YZr2InN (space group P4/mmm)
functional: r2SCAN meta-GGA
interband ε2 (3 eV): 14
interband ε2 (5 eV): 7.0

UHfSnS6 (space group P-31c)
functional: r²SCAN+rVV10
magnetic moment: 0.00 μB per atom

CaCo4(TeO3)4Cl2 (space group C2/c)
functional: r²SCAN+U+rVV10 shifted to the HSE06 gap
refractive index at 589 nm (at 52° from a): 1.99
refractive index at 589 nm (at 17° from c): 2.09
refractive index at 589 nm (along b): 2.11

Rb3Mg2SnF9 (space group P-3m1)
functional: r2SCAN meta-GGA
electron mass (in the ab plane): 3.0 m_e
electron mass (along c): 8.9 m_e

LaAuS2 (space group P21/m)
functional: r²SCAN+rVV10
bulk modulus: 38 GPa

Na(ClO2)F2 (space group Cmcm)
functional: r²SCAN shifted to the HSE06 gap
refractive index at 589 nm (along a): 1.82
refractive index at 589 nm (along b): 1.46
refractive index at 589 nm (along c): 1.64

LiTlTcF6 (space group P-31c)
functional: r2SCAN meta-GGA
mean Bader charge (Li): 0.92 e
mean Bader charge (Tl): 0.94 e
mean Bader charge (Tc): 2.40 e
mean Bader charge (F): -0.71 e

YRhIn (space group P-62m)
functional: r2SCAN meta-GGA
electrons per atom (filled shells, In 5p): 2.1
band centre from the Fermi level (filled shells, In 5p): -2.59 eV

K2AgZnCl5 (space group Cmc21)
functional: r2SCAN meta-GGA
r2SCAN gap without the coupling: 2.97 eV

Y2Pd2Cu15 (space group R-3m)
functional: r2SCAN meta-GGA
absorption of a small sphere in water (400 to 700 nm): 18 μm²/μm³
absorption of a small sphere in water (700 to 1350 nm): 4.1 μm²/μm³

Cr3Si-type Mo3Os
functional: r2SCAN meta-GGA
field gradient Vzz (Mo): 2.76 ×10²¹ V/m²
field gradient's asymmetry (Mo): 0.00
quadrupole coupling size (Mo): 1.47 MHz
highest NQR line (Mo): 0.440 MHz
field gradient Vzz (Os): 0.00 ×10²¹ V/m²

Ba2Ag2Zn15 (space group R-3m)
functional: r2SCAN meta-GGA
interband ε2 (3 eV): 10
interband ε2 (5 eV): 3.8

tetragonal ZrOS (space group P4/nmm)
functional: r2SCAN meta-GGA
quadrupole coupling size (O): 1.25 MHz
highest NQR line (O): 0.375 MHz
field gradient Vzz (S): -0.84 ×10²¹ V/m²
field gradient's asymmetry (S): 0.00
quadrupole coupling size (S): 1.40 MHz
highest NQR line (S): 0.702 MHz

Tl8Po3 (space group C2/m)
functional: r²SCAN+rVV10
formation energy: -0.17 eV per atom

BaNi2SbAs (space group I4mm)
functional: r2SCAN meta-GGA
electrons per atom (filled shells, Ba 5p): 6.0
band centre from the Fermi level (filled shells, Ba 5p): -13.89 eV
electrons per atom (filled shells, Ni 3d): 8.9
band centre from the Fermi level (filled shells, Ni 3d): -1.98 eV
electrons per atom (filled shells, Sb 5s): 1.7
band centre from the Fermi level (filled shells, Sb 5s): -9.91 eV

PdAuZnAl (space group P4mm)
functional: r2SCAN meta-GGA
states at Fermi level with spin-orbit coupling: 0.26 per eV per atom

LaPdAu3 (space group P21/m)
functional: r2SCAN meta-GGA
states at the Fermi level per eV per atom of its element (La 5d): 0.70
states at the Fermi level per eV per atom of its element (La 4f): 0.065
states at the Fermi level per eV per atom of its element (Pd 4d): 0.12
states at the Fermi level per eV per atom of its element (Au 5d): 0.062

TlHg2UCl6 (space group Fm-3m)
functional: r²SCAN+U
nearest neighbours (U–Cl): 2.53 Å
nearest neighbours (Tl–Cl): 3.17 Å
nearest neighbours (Hg–Cl): 4.05 Å

HoY2Ag3S6 (space group C2/m)
functional: r²SCAN+rVV10
nearest neighbours (Ho–S): 2.72 Å
nearest neighbours (Y–S): 2.74 Å
nearest neighbours (Ag–S): 2.78 Å

Rb3V5O14 (space group P31m)
functional: r²SCAN shifted to the HSE06 gap
refractive index at long wavelengths: 2.02
electronic permittivity: 4.10
refractive index at 589 nm: 2.12
birefringence at long wavelengths: 0.105
birefringence at 589 nm: 0.174
Abbe number: 13

Sr3Fe2GeO9 (space group P-3m1)
functional: r²SCAN+U
bulk modulus: 161 GPa

Mg2Co12P7 (space group P-6)
functional: r2SCAN meta-GGA
Curie temperature: 125 K
mean field temperature: 181 K
Curie Weiss temperature: 181 K
magnon bandwidth: 111 meV

Ac2MgIrO6 (space group P21/c)
functional: r2SCAN meta-GGA
formation energy: -2.77 eV per atom

Cs2NaAmF6 (space group Fm-3m)
functional: HSE06 hybrid DFT
calculated band gap: 3.64 eV

MnRh6Ir (space group P4/mmm)
functional: r2SCAN meta-GGA
formation energy: -0.12 eV per atom

SrFe4Ge6 (space group I-42m)
functional: r2SCAN meta-GGA
density: 6.91 g/cm³

NbRh3Zn2 (space group P4/mmm)
functional: r2SCAN meta-GGA
permittivity at 633 nm (ε1): 5.9
permittivity at 633 nm (ε2): 20

Y4Ge2N (space group I4/mmm)
functional: r2SCAN meta-GGA
colour CIELAB (L*): 72
colour CIELAB (a*): -5
colour CIELAB (b*): 10
colour CIELAB (C*): 11

SrPdPtGe2 (space group I-4m2)
functional: r2SCAN meta-GGA
states at the Fermi level per eV per atom of its element (Sr 4d): 0.45
states at the Fermi level per eV per atom of its element (Pd 4d): 0.37
states at the Fermi level per eV per atom of its element (Pt 5d): 0.47
states at the Fermi level per eV per atom of its element (Ge 4s): 0.056
states at the Fermi level per eV per atom of its element (Ge 4p): 0.49

Hf2Rh9Sn (space group P4/mmm)
functional: r2SCAN meta-GGA
shear modulus: 111 GPa
Young's modulus: 287 GPa
Poisson ratio: 0.29
density: 12.9 g/cm³
hydrostatic bulk modulus: 233 GPa
universal anisotropy index: 0.57

FrCuMgSe2 (space group Cmme)
functional: r²SCAN+rVV10 shifted to the HSE06 gap
refractive index at long wavelengths: 2.13
electronic permittivity: 4.55
refractive index at 589 nm: 2.22
birefringence at long wavelengths: 0.044
birefringence at 589 nm: 0.054
Abbe number: 17

BaLa2Mn3O9 (space group P-3c1)
functional: r²SCAN+U
calculated band gap: 0.00 eV